Simulation summary

With r2SCAN+D3(BJ), we obtain for BaO4 (space group P2/m) a volume of 15.2 Å^3/atom.